Computed values

According to r2SCAN, ScFe$_6$Pt$_6$ (No. 12) has a maximum local magnetic moment of 3.29 μB, a magnetization of 1.28 T, an unsigned degree of spin polarisation at E$_F$ of 25 % and an energy gain of the FM state over the most stable alternative spin configuration of 49 meV per magnetic atom.
According to PBE, arsenic (No. 140) has a density ρ of 5.82 g/cm³, a formation energy with respect to competing phases of 238 meV/atom, a cohesive energy of 2.73 eV atom⁻¹ and an electronic density of states at the Fermi level N(E$_F$) of 0.41 per eV per atom. As measured, As (A7, R-3m) has a density of 5.72 g/cm³ (298 K). As measured, As (R-3m) has a cohesive energy of 302.5 kJ/mol.
At the r2SCAN level, TlYI$_4$ (No. 60) shows a V/N of 47.7 A^3/atom.
At the HSE06 level, AgZn$_2$InTe$_4$ (No. 82) shows a calculated bandgap of 1.34 eV.
According to r²SCAN+U, Mn2O(AsO4) (C2/c) (remark: the magnetic order is undecided) has a maximum local magnetic moment of 4.21 μB, a magnetization of 0.12 T and an energy gain of the FM state over the most stable alternative spin configuration of -16 meV per magnetic atom.
According to DD-r²SCANH with spin-orbit coupling, BaCu2Te2 (Pnma) has a calculated bandgap of 1.16 eV.
At the HSE06 level, Cs$_2$Zn$_3$S$_4$ (No. 15) shows a V/N of 26.6 A^3/atom.
According to r2SCAN, NaPb$_2$GdTe$_4$ (No. 139) has a formation energy per atom of -1.00 eV atom⁻¹.